Computed values

crystal, symmetry, case, theory, remark, result
C8Si7Sn, Cm, shear strain of +1.5% between the [001] and [010] directions, LAK, -, electron effective mass m* 0.37 mₑ
rutile GeO2, P4_2/mnm, -, DFT-PBEsol, -, electron effective mass m* 0.23 mₑ
FeIn3Mn2O9, Cmc2_1, -, PBE+U, -, formation energy from the elements -1.95 eV per atom
InGaAlP3, P3m1, -, GFN1-xTB (tight binding), -, lowest zone-center optical phonon frequency (negative if imaginary) 50.03 cm^-1
AlAs2Ga3P2, Cm, uniaxial strain ε = +0.75% along [001], DFT-PBEsol, -, calculated bandgap 0.90 eV
AlAs2Ga2P, I-4m2, -, GFN1-xTB (tight binding), -, VRH shear modulus G 31.79 GPa; Hill-averaged Young's modulus 81.53 GPa; elastic modulus C11 111.5 GPa; elastic modulus C12 28.78 GPa; elastic modulus C13 47.71 GPa; elastic modulus C33 90.68 GPa
BiCaLa2O6, R-3, -, MACE-MPA-0 (machine-learned potential), -, cell volume per atom 16.9 A^3/atom
HfO8SiZn4, I-4, -, PBE0@PBE, -, calculated bandgap 5.06 eV
Ga2NP, P3m1, -1.2% uniaxial strain along [0001], DFT-PBEsol, -, lowest zone-center optical phonon frequency (negative if imaginary) 86.71 cm^-1
FeNiPdPt, P4/mmm, biaxially strained by +1.2% in the (001) plane, DFT-PBEsol, -, total magnetic moment per atom 1.13 μ_B/atom
AlGa2InO6, P-3m1, -, DFT-PBEsol, -, lowest zone-center optical phonon frequency (negative if imaginary) 97.10 cm^-1; ε∞ (isotropic average) 4.130; isotropically averaged refractive index n(λ → ∞) 2.032; birefringence Δn (ne − no) 0.015
HfZr2NbSi4, Pmmm, -, PET-MAD-S 1.6 (machine-learned potential), without LO-TO splitting, highest optical phonon frequency at Γ 346 cm^-1
As2B5P3, R3m, uniaxial strain ε = -1.5% along [0001], PET-OMAD-S (machine-learned potential), -, cell volume per atom 12.2 A^3/atom
InSbSeTe2, -, "sheet, both in-plane lattice constants changed by +6%", PET-MAD-S 1.6+D3(BJ) (machine-learned potential), -, "elastic strain energy 54.75 meV atom⁻¹; average in-plane stress σ2D (+ tensile, − compressive) 4.238 N/m"
Hf2KLaO6, Amm2, -, DFT-PBE, -, hole effective mass (harmonic mean over directions) 1.348 mₑ
Ga6NbTa, C2/m, -, DFT (LDA), doubtful: it includes the strain energy of another functional's geometry, formation energy from the elements -0.30 eV per atom